At the DFT (PBEsol) level, the band of the Si-O stretch of OH bonded to Si (mixed with the bend of OH bonded to Si; motion of the slab's own bonds; the lower in wavenumber of 2 such; one mode per cell) at the reacting site before the step O-MoCl4* + N2H4 → O-MoCl3(NHNH2)* + HCl (earlier: MoCl5 binds at O-H and loses Cl as HCl) on Q³ α-cristobalite SiO2(101) surface (4.9 SiOH nm⁻²) (1.6 nm² surface cell) shows a mean length of the bonds involved in the stretch of 1.633 Å.
At the DFT (PBEsol) level, Ta diffusion along the (11-23)[1-100] symmetric tilt grain boundary in hcp Ru (remark: the same calculation in r2SCAN missed its lab check) shows a solute segregation energy from the preferred site in bulk ruthenium (negative for binding) of -0.92 eV.
At the r2SCAN meta-GGA level, Sn on In's site next to Zn on In's site in bixbyite In2O3 (Ia-3) (charge 0, on the In site with 6 O at 2.13 to 2.23 Å and the In site with 6 O at 2.18 Å) shows a mean Bader charge on 3 O atoms at 3.6 Å from the defect centre of -1.29 e, a q_Bader(In) for one atom 3.9 Å from the defect center of 1.94 e and a q_Bader(In) for one atom 4.5 Å from the defect center of 1.93 e.
According to r2SCAN+rVV10, a surface Ti atom (bonded to 9 Ti, and to O of the adsorbate; level with the adsorbate-free surface's top heavy atom; one of 3 alike) beside reacted acetic acid (split into C2H3O (on Ti) and OH (on Ti)) on bare Ti(0001) (coverage 0.84 per nm²) (remark: other products may be lower) has a shortest Ti–Ti bond length of 2.77 Å, an upper end of the Ti–Ti bond-length range of 2.99 Å and a length of the Ti-O bond to the adsorbed species of 2.08 Å.
At the r2SCAN+rVV10 level, Na-doped polar orthorhombic ZrO2 (Pca2₁) with Na on 6.25% of cation sites and charge-compensating vacancies on 4.69% of O sites (zero external stress, random alloy modelled by one Zr30Na2O61 SQS) shows a Na effective coordination number of 5.3, an average bond distance of Na to its bonded neighbors of 2.349 Å, a Zr effective coordination number of 6.5, an average bond distance of Zr to its bonded neighbors of 2.134 Å, an O effective coordination number of 3.3 and an average bond distance of O to its bonded neighbors of 2.138 Å.
According to rev-vdW-DF2 on r2SCAN+rVV10 geometries, one Ti adatom on freestanding perfect 1H-MoS2 monolayer with the in-plane lattice expanded by 4% biaxially (remark: the same calculation in r2SCAN+rVV10 missed its lab check) has an E_ads at the most favorable site, referenced to the isolated atom, positive for binding of 3.40 eV.
At the r2SCAN on HSE06 geometries level, an oxygen divacancy in θ-Al2O3 (charge -1, spin 1/2, on the O site with 3 Al at a mean 1.83 Å and the O site with 3 Al at a mean 1.79 Å, about C1 symmetry, nucleus: O with 3 Al at 1.79 to 1.87 Å, 4.2 Å from the atom with the most spin) shows a ¹⁷O NQCC of 2.39 MHz and a net spin within the atom's Voronoi cell of 0.023 electrons.
According to r2SCAN meta-GGA, an O atom (bonded to 2 In and 1 Zn; 3.44 Å from the defect) at an O vacancy (charge 0; the missing O was bonded to 2 In and 1 Zn; nearest metals Zn at 1.2 Å, In at 1.9 Å, In at 2.1 Å, Zn at 3.2 Å and Zn at 3.4 Å) in amorphous indium-zinc oxide (1:3 In:Zn) (remark: such values missed their lab check; a learned potential made the glass) has a ¹⁷O quadrupolar coupling constant C_Q of 4.57 MHz and an electric-field-gradient (EFG) asymmetry η of 0.28.
According to PBEsol ΔSCF on r2SCAN+rVV10 geometries, an O atom (bonded to Ru; one of 3 alike) of intact adsorbed RuO4 on fluorinated m-HfO2(001) with 7.6 bridging F/nm² (areal coverage of 0.95 per square nanometer) (remark: its lab check passed, but had no case like this; one of several forms of this termination; the surface is metastable, as it has a lower form; less sure, as electrons probably drifted into a level that the hole pulls down) has an O 1s core-level binding energy (CLBE, from the surface's pre-adsorption vacuum level, aligned to one measured peak) of 538.16 eV and a binding energy offset of the oxygen 1s photoemission peak from the substrate's own peak of 1.64 eV.
At the rev-vdW-DF2 level, monolayer boron phosphide on a polar monolayer of α-In2Se3-type Ga2Se3 (2×2 on √3×√3 cells, rotated by 30°, the polar layer strained to fit, the polar layer's dipole towards boron phosphide, which lies on its fourfold side) (remark: not checked against measurements; sensitive to the choice of valence shells) shows an interlayer cohesive energy of 15.57 meV Å⁻² and a perpendicular distance between facing atomic planes of neighbouring layers of 3.630 Å.
At the rev-vdW-DF2 level, an ordered monolayer of the alkyne C12H5F17 (R-C≡CH → RCC* + ½ H2, R = 1H,1H,2H,2H-perfluorodecyl) on clean Al(111) single-crystal surface (2.9 × 10¹⁴ molecules/cm², 1 per cell) shows a number of tail bonds in the gauche conformation of 0 per cell, an average number of bonds anchoring the adsorbate to the surface of 2 per molecule and a mean bond length between adsorbate C and surface Al of 2.15 Å.
According to rev-vdW-DF2 on r2SCAN+rVV10 geometries, the reaction Si-O + H2S → Si-SH + H-O of one molecule with one Si-O bond in fluorosilicate glass (SiOF) with 7% F (modelled as Si36F8O68) (lowest found in a search over such bonds) (remark: barely checked against measurements; the glass is a bond-switching model; probably about 0.2 eV too low, to judge by coupled cluster on molecules) has an E_TS (vs. free gas + empty glass) of 1.20 eV.
According to HSE06 hybrid DFT, As on Ga's site next to Sn on Ga's site in zinc-blende GaAs (F-43m) (charge 0, spin 1/2, about Cs symmetry, nucleus: Ga with 4 As at 2.45 to 2.46 Å, 8.1 Å from the atom with the most spin, mean of 2 alike) (remark: the isotropic part lacks core polarization) has an isotropic hyperfine parameter a(⁶⁹Ga) of 42.8 MHz and a b(⁶⁹Ga) (axial hf term, A∥ = a + 2b) of 0.85 MHz.
According to harmonic transition-state theory on RPBE//rev-vdW-DF2, the reaction cyclo[C(CF3)CHC(CF3)OSiHO]* → cyclo[C(CF3)CHC(CF3)OSiO]* + H* on Cu(111) has a log10(k_1/s⁻¹), forward step, T = 200 °C of 13.0, a log10(k_1/s⁻¹), forward step, T = 300 °C of 13.1, a log10(k_1/s⁻¹), forward step, T = 400 °C of 13.1 and a log10 of the reverse reaction rate per site in s⁻¹ at unit coverages and 300 °C of 7.7.
At the r2SCAN with a full core hole level, an O atom (neighbours Ga at 1.85 Å (which has 4 O), Ga at 1.91 Å (4 O), In at 2.29 Å (5 O); 1.82 Å from the defect) at an O vacancy (charge +2; the missing O was bonded to 1 In, 2 Ga and 1 Zn; nearest metals Ga at 1.9 Å, Ga at 2.2 Å, Zn at 2.3 Å, In at 2.7 Å and Ga at 3.0 Å) in a-In–Ga–Zn–O with cation ratio In:Ga:Zn = 2:3:1 (remark: such values missed their lab check; a learned potential made the glass) shows an O K-edge NEXAFS onset shift referenced to the same atom without the defect of 0.12 eV and an O K-edge absorption centroid shift relative to the same atom without the defect of -0.16 eV.
According to HSE06 on r2SCAN+rVV10 geometries, the polar Pca2₁ phase of ZrO2 with 3.12 cat.% Sr and 3.12 cat.% W (zero external stress, one special quasi-random Zr30SrWO64 cell, domain-wall-free switching with interchange of the spacer and polar layers) (remark: not checked against measurements) has a ferroelectric switching barrier of 27.8 meV per formula unit.
According to r2SCAN+rVV10 with spin–orbit coupling, N adatom on free-standing monolayer WSi2N4 (remark: such values missed their lab check) has a (+1/0) level relative to the valence band maximum of -0.46 eV, a (+1/0) level's depth below the conduction band minimum of 2.69 eV, a vacuum-referenced (+1/0) charge transition level of -5.68 eV, a (0/-1) level relative to the valence band maximum of 0.67 eV, a (0/-1) level's depth below the conduction band minimum of 1.55 eV and a vacuum-referenced (0/-1) charge transition level of -4.54 eV.
At the ωB97M-V/SMD//B3LYP-D4 level, SiGe cluster model GeH2(SiH3)-H undergoing Ge-H oxidation by aqueous ClO⁻ (concerted oxidation with 3 additional explicit waters, etchant concentration 1 mol L⁻¹) (remark: this method missed its lab check; B3LYP-D4 and ωB97M-V disagree, so the saddle may be misplaced; only the oxidant's O transfer was searched, and its Cl transfer may be much faster; ωB97M-V's barriers for Ge and SiGe are far above those from measured etch rates) shows a Gibbs energy of activation at 25 °C taken as the largest increase from the reactants or any preceding minimum of 133.1 kJ/mol, a per-bond log10 TST rate (rate in s⁻¹) for 1 M etchant at T = 25 °C of -10.5 and a log k_2 (Eyring, per bond, k_2 in M⁻¹ s⁻¹, 25 °C, infinite dilution) of -10.5.
According to r2SCAN+rVV10, the etch step *Ta + *OH + HCl(g) → *Ta-Cl + H2O(g) (HCl turning OH into H2O) on amorphous Ta2O5 with 4.7 OH per nm² (1.27 nm² cell) (remark: one patch of a glass that a learned potential made; the surface is metastable, as it has a lower form) has a ZPE contribution to the adsorption energy of the unreacted adsorbed state of 0.05 eV and a change in zero-point energy from the separated reactants to the separated products of 0.10 eV.
At the r2SCAN meta-GGA level, an In atom (bonded to 5 O at 2.08 to 2.20 Å) in a-In–Ga–Zn–O with cation ratio In:Ga:Zn = 10:1:1 (quenched structure 5, no defects) (remark: such values missed their lab check, which had only other elements; a learned potential made the glass) shows a quadrupole coupling constant C_Q of ¹¹⁵In of 258 MHz and an electric-field-gradient (EFG) asymmetry η of 0.79.
According to r2SCAN+rVV10, a bilayer of SnSSe (Se-Sn-S from the bottom) on SnSe2 midway between AbC AbC and AbC BcA stacking (sites lettered from the bottom, anions in capitals, strained to a common lattice) (remark: not checked against measurements) has a stacking energy relative to AbC AbC of 22.45 meV per unit cell, a perpendicular distance between facing atomic planes of neighbouring layers of 3.310 Å and an electrostatic potential offset between vacuum plateaus (top minus bottom) of -299.7 mV.
According to r2SCAN meta-GGA, borosilicate glass with 4 B per 15 Si and one extra Rh atom (defect charge +1, ensemble average over cells) (remark: the glass is a bond-switching model) has an atoms-in-molecules charge of Rh at the migration TS of 0.79 e, a net spin moment at the transition state of migration of 2 Bohr magnetons, a distance from Rh to its nearest atom at the transition state of migration of 2.29 Å and a deformation energy of the glass at the diffusion transition state of 0.45 eV.
At the r2SCAN on HSE06 geometries level, interstitial Ag in 4H-SiC (P63mc) (4H polytype, charge 0, spin 1/2, about Cs symmetry, nucleus: C with 4 Si at 1.87 to 1.96 Å and 1 Ag at 2.30 Å, 1.96 Å from the atom with the most spin, mean of 2 alike) (remark: this charge is never the stable one; in a test radical the isotropic part was over 25% off the all-electron value) shows an isotropic ¹³C hyperfine coupling constant of 31.6 MHz and a dipolar ¹³C hyperfine coupling constant T (A∥ = a_iso + 2T) of 3.62 MHz.
According to DFT-LDA, AlN:Mg,Si (8.33 and 8.33 cat%, respectively), layered hexagonal structure with the layers fixed flat (lattice-matched in plane to wurtzite (0001), biaxially strained by -3%, one SQS supercell (Al40Mg4Si4N48)) (remark: not checked against measurements) has a lattice parameter a of 3.001 Å and a c lattice parameter of 4.586 Å.
At the r2SCAN meta-GGA level, a Ga atom (bonded to 4 O; 2.73 Å from the defect) at an O vacancy (charge +2; the missing O was bonded to 1 In, 1 Ga and 2 Zn; nearest metals Zn at 2.6 Å, In at 2.6 Å, Ga at 2.7 Å, Zn at 2.8 Å and Ga at 3.2 Å) in amorphous In-Ga-Zn oxide (In:Ga:Zn = 1:1:4) (remark: such values missed their lab check; a learned potential made the glass) shows a gallium-71 quadrupolar coupling C_Q of 17.8 MHz and an electric-field-gradient (EFG) asymmetry η of 0.29.
At the transition-state theory on HSE06-D3(BJ)//r2SCAN+rVV10 level, the reaction SiH2Cl* → SiHCl* + H* (decomposition of an adsorbed fragment; the group's H moves to a surface Si atom that is three or more bonds from its site, and its Si atom bonds to a surface Si atom that is two bonds from its site) at the two atoms of one dimer (Si-SiH2Cl and Ge-Cl) on clean Si(001)-(2×1) apart from the reaction site (2.36 nm² supercell) (remark: r2SCAN+rVV10 missed its lab check on barriers; a bare dimer is flat rather than buckled in some state; a spin crossing wasn't calculated; its electronic state is in doubt; may be too high, as neighbouring dimers tilt alike at a saddle; the reference surface relaxed to a lower form) shows a base-10 logarithm of the barrier-crossing rate constant in s⁻¹ at 400 °C of 5.3.
According to G0W0@ωB97X-D3(BJ)//ωB97X-D3(BJ), gaseous PdF4 (name: palladium tetrafluoride) (remark: not checked against measurements) has a binding energy of occupied level 13 counted down from the HOMO, degenerate levels counted once of 18.7 eV, a binding energy of occupied level 14 counted down from the HOMO, degenerate levels counted once of 19.0 eV, a binding energy of occupied level 15 counted down from the HOMO, degenerate levels counted once of 19.3 eV, a binding energy of occupied level 16 counted down from the HOMO, degenerate levels counted once of 36.2 eV and a binding energy of occupied level 17 counted down from the HOMO, degenerate levels counted once of 37.0 eV.
At the DFT-LDA level, the HfSSe-on-HfSe2 bilayer, with the HfSSe layer ordered S-Hf-Se upward, going from AbC AcB to AbC BaC stacking by sliding (stacking sequence read from the bottom up, capital letters denote anions, lattice-matched by strain) (remark: not checked against measurements; rough, as the gap is nearly or fully closed) shows a change in the electrostatic potential rise from the vacuum below to the vacuum above of -139.7 mV, a switchable P_2D (half the absolute change in vertical dipole per area) of 0.619 pC/m, a ΔE_slide out of the AbC BaC stacking configuration of 11.82 meV per unit cell, a sliding energy barrier per unit area, starting from AbC BaC stacking of 1.027 meV Å⁻², a ΔE_slide out of the AbC AcB stacking configuration of 10.21 meV per unit cell and an interlayer shear strength τ_s out of AbC BaC stacking of 236 MPa.
At the ωB97M-V/C-PCM//B3LYP-D4 level, aqueous-phase Si–N bond breaking by H3PO4 in silicon nitride modeled by the SiF3-N(SiH3)2 cluster (associative attack at 1 molar etchant, with 4 more water molecules included explicitly) (remark: this method missed its lab check) shows a ΔG_RC relative to isolated reactants (T = 25 °C) of 25.5 kJ/mol, a ΔG_TS1 relative to the sum of the isolated reactants (Si–O bond making, T = 25 °C) of 28.1 kJ/mol, a ΔG of the first intermediate (adduct) vs. separated reactants at 25 °C of 6.9 kJ/mol, a ΔG of TS2 vs. separated reactants (H transfer, 25 °C) of 42.7 kJ/mol, a relative free energy at 25 °C of the adduct formed as the second intermediate, with the sum of the isolated reactants set to zero of 23.1 kJ/mol and a relative Gibbs energy of TS3 (Si-N scission, 25 °C, separated reactants = 0) of 30.5 kJ/mol.
At the r2SCAN molecular dynamics level, a recoiling Te atom in Sb2Te3 (tetradymite structure, bonded to 3 Sb, 140-atom cell at 0 K, at r2SCAN+rVV10's lattice, kicked along [0.09 0.91 -1 0.08], 16° from pointing at a bonded neighbour, on a line that passes 0.8 Å from the Sb atom 2.9 Å ahead, one trajectory after a recoil of 17.2 eV) shows an instantaneous KE of the primary recoil (t = 80.04 fs) of 1.95 eV, an instantaneous KE of the primary recoil (t = 117.18 fs) of 1.19 eV, an instantaneous KE of the primary recoil (t = 177.42 fs) of 0.19 eV, an instantaneous KE of the primary recoil (t = 265.59 fs) of 0.10 eV, an instantaneous KE of the primary recoil (t = 393.09 fs) of 0.17 eV and an instantaneous KE of the primary recoil (t = 588.09 fs) of 0.70 eV.
At the r2SCAN meta-GGA level, an O atom (bonded to 2 Ga and 2 Zn; 2.64 Å from the defect) at an O vacancy holding one H (charge -1; as H on metal; the missing O was bonded to 2 Ga and 1 Zn; nearest metals Ga at 1.8 Å, Ga at 1.8 Å, Zn at 2.4 Å, Zn at 3.0 Å and Zn at 3.3 Å) in amorphous gallium-zinc oxide (1:1 Ga:Zn) (remark: such values missed their lab check; a learned potential made the glass; metals trap two of the electrons) shows a ¹⁷O quadrupolar coupling constant C_Q of 4.02 MHz and an electric-field-gradient (EFG) asymmetry η of 0.50.
According to RPBE on r2SCAN+rVV10 geometries, a ferroelectric Pca2_1 Hf0.5Zr0.5O2(001) film sandwiched between Ti-terminated TiN(111) electrodes under short-circuit conditions (8 cation planes thick, ordered alloy, rock-salt TiN strained to fit the film, abrupt single-domain model, polarization counted from cubic fluorite, with 1/2 O removed and 1/2 F added for each outermost cation at its top interface, polarized away from the top interface) (remark: not checked against measurements; the film became distorted at an interface; the reference film became distorted at an interface) has an n-type Schottky barrier shift at the top interface with respect to the stoichiometric case of 0.00 eV.